Calculated properties

crystal; space group; system; method; remark; result
Mo1 Nb2 Se2 Te4; #156; -; rVV10; -; formation enthalpy -0.4 eV per atom
S1 Se1 Te1 Zn3; #44; (100) facet, thickness t = 4.0 Å; DFT-r2SCAN; -; IP 5.5 eV
ordered Mg0.25Cd0.25Zn0.5Te; #38; copper at the zinc position, 1/8 substitution; DFT-r2SCAN; -; ΔE_sub 1.5 eV
Ag13 In2; #2; (110) facet, thickness t = 7.8 Å; r2SCAN+SOC; -; work function φ 4.2 eV
Fe3Co8NiPd; Cm; -; DFT-PBEsol; -; mean atomic volume 11 A^3/atom
Au4 Ga3 Sn3; #156; neutral gold monovacancy (site 1 of 4), 40-atom supercell, elemental reference states; DFT-PBEsol; doubtful; formation energy E_f 0.6 eV
Al6C3N2; R-3m; -; HSE12s; -; "calculated maximum bandgap in the neighbourhood of the Fermi energy 0.383 eV; calculated E_LUMO − E_HOMO 0.383 eV"
CaPd2Zn2; I4/mmm; (100) surface, 8.2 Å film; DFT-r2SCAN; -; density of electronic states g(E) within roughly 0.2 eV on either side of the Fermi level 0.357 states/eV per atom
BeHgZnS3; Imm2; (100) surface, 5.6 Å film; DFT-HSE06; -; IP 6.1 eV
As4 B1 Ga4 Sb1; #160; (11-20) facet, thickness t = 5.9 Å; DFT-r2SCAN; -; surface formation energy 0.5 J m-2
D022 vanadium trialuminide; -; (100) facet, thickness t = 7.5 Å; DFT-PBEsol; -; work function φ 4.5 eV
BeGaAlSe4; I-4; neutral Al vacancy, 56-atom cell; DFT-PBEsol; -; "cell spin magnetic moment 2.987 μ_B; maximum local spin moment 0.293 μ_B"
Rh1 V1; #65; (100) facet, thickness t = 8.6 Å; DFT-PBEsol; -; work function φ 4.6 eV
Al2 Pt3 Sr1; #191; -; LAK; -; density of electronic states g(E) within roughly 0.4 eV on either side of the Fermi level 0.285 states/eV per atom
C2 Si1 Zr4; #11; neutral zirconium monovacancy (16-fold site), cell size N_atoms = 28; DFT-PBEsol; -; density of electronic states g(E) within roughly 0.4 eV on either side of the Fermi level 0.506 states/eV per atom
2H-niobium disulfide; #194; bromine at the sulfur position, x_Br = 25%; revTPSS; -; density of electronic states g(E) within roughly 0.4 eV on either side of the Fermi level 0.433 states/eV per atom
Sn7 Y3; #65; -; MS0; -; density of electronic states g(E) within roughly 0.2 eV on either side of the Fermi level 0.383 states/eV per atom
Cu5 Pd6 Ta1; -; slab model of the (010) surface, ~12 Å thick ({110} of the parent tetragonal lattice), outermost Cu replaced by Ni; DFT-PBEsol; -; "average nearest-neighbor distance ⟨dNN⟩ 2.559 Å; height difference Δz between the highest and lowest atoms 9.729 Å; distance from a substituted site to the nearest host atom in the film 2.497 Å"
Ba1 O6 Sr5; #12; (010) facet, thickness t = 16.5 Å; DFT-HSE06; -; "average nearest-neighbor distance ⟨dNN⟩ 2.480 Å; z_max − z_min of the slab's atomic positions 14.62 Å; min. internuclear distance 2.414 Å"
ZrI2Cl; Amm2; F substituting for Cl, 25% F; DFT (LDA); -; "calculated maximum bandgap in the neighbourhood of the Fermi energy 0.945 eV; calculated E_LUMO − E_HOMO 0.000 eV"
Sb6Se4Te5; C2/m; sheet, 2 layers; TASK; -; IP 4.7 eV
Pt2CuAl3; P-4m2; neutral Al vacancy (next to 4 Pt), 24-atom cell; DFT-HSE06; -; density of electronic states g(E) within roughly 0.4 eV on either side of the Fermi level 0.328 states/eV per atom
Au4 Ca1 Cd2; #139; (100) facet, thickness t = 7.1 Å; DFT-PBEsol; -; work function φ 4.5 eV
C3 Si2 Ti1; #156; (11-20) facet, thickness t = 7.8 Å; DFT (LDA); -; E_vac − E_CBM 4.2 eV
Ga1 In2 P3; #31; silicon at the gallium position, 1/4 substitution; DFT-r2SCAN; doubtful; ΔE_sub 1.4 eV
ordered PuAs0.25P0.75; #221; -; SevenNet-0 (machine-learned potential); -; mean atomic volume 23 A^3/atom
C1 Sn1 Ta1 Zr1; #164; boron at the carbon position (next to 6 Zr), 1/8 substitution; DFT-PBEsol; doubtful; ΔE_sub 0.9 eV
RuNi; P3m1; (11-20) surface, 5.2 Å film; HSEsol; -; magnetic moment 1.2 μB/atom
La3 P2; #166; -; DFT-PBEsol; -; lowest ω_opt(Γ) (< 0 if imaginary) 62.95 cm-1
Ag2 Bi1 K3 Na1 Sb1; #6; -; SevenNet-l3i5 (machine-learned potential); -; formation enthalpy -0.4 eV per atom
ordered Sr0.5Ca0.5N2; #5; barium at the calcium position, x_Ba = 11.1%; DFT-HSE06; -; density of electronic states g(E) within roughly 0.4 eV on either side of the Fermi level 0.355 states/eV per atom
Ca1 In1 Pd1; #157; -; MS-B86bl; -; density of electronic states g(E) within roughly 0.4 eV on either side of the Fermi level 0.475 states/eV per atom